When interstitial B at the Σ3 (111)[1-10] symmetric tilt grain boundary in fluorite NiSi2 (1 solute atom per 0.88 nm²) is calculated with DFT-PBEsol (remark: not checked against measurements), the E_seg at the most stable site, relative to a bulk NiSi2 interstitial site (negative = bound) is -3.36 eV.